DFT results

- amorphous InGaZnO<sub>4</sub> quenched at 3 K/ps, O atom (bonded to 1 In, 1 Ga and 1 Zn; 3.74 Å from the defect) at interstitial H (charge -1; as a hydroxyl; nearest metals In at 2.5 Å, In at 2.5 Å, In at 2.7 Å, Zn at 2.8 Å and Zn at 2.8 Å): r2SCAN (remark: such values missed their lab check; a learned potential made the glass; it may ionize in a larger cell; metals trap two of the electrons, and in HSE06 such forms are almost never as stable as charge +1; includes a lasting rearrangement of the glass) ¹⁷O quadrupolar coupling constant C_Q 5.50 MHz, asymmetry parameter η of the electric field gradient tensor 0.55